First-principles data

Na2EuMgSb2 [Pmc21] / r2SCAN+rVV10 shifted to the HSE06 gap / refractive index n (λ → ∞): 3.04 / electronic part of the relative permittivity (εel): 9.22 / real part of the complex refractive index at 589 nm: 2.89 / long-wavelength refractive-index anisotropy: 0.316 / refractive-index anisotropy at 589 nm: 0.239 / photon energy at which the direct absorption coefficient reaches 1 μm⁻¹: 1.01 eV